PrC12Br2 (space group Pmm2) by r2SCAN+rVV10 (remark: 4f levels left out) -> calculated E_gap 0.00 eV
V3Ni13Zn2 (space group Cmmm) by DFT-HSE06 -> calculated E_gap 0.00 eV
Sc23SnSe24S24 (space group P1) by DFT-HSE06 -> calculated E_gap 0.92 eV
calcite calcium carbonate by DFT-HSE06 -> calculated E_gap 7.13 eV